{"compound": "BaMg2Sb2", "space_group": "Cmc21", "method": "DFT-PBEsol", "remark": "doubtful", "density of states within about 0.2 eV of the Fermi energy [states/eV per atom]": 0.077}
{"compound": "AuSn8Sb", "space_group": "C222", "method": "rSCAN", "density of states within about 0.2 eV of the Fermi energy [states/eV per atom]": 0.452}
{"compound": "TiOs", "space_group": "Pm-3m", "system": "on the lattice of HfOs", "method": "DFT-PBE", "density of states within about 0.2 eV of the Fermi energy [states/eV per atom]": 0.221}
{"compound": "CdCoO2", "space_group": "R-3m", "system": "+3.6% biaxial strain in the (0001) plane", "method": "DFT-PBEsol", "remark": "doubtful: the average over energy may be far from the value at the Fermi level itself, and can even change the other way", "density of states within about 0.2 eV of the Fermi energy [states/eV per atom]": 1.131}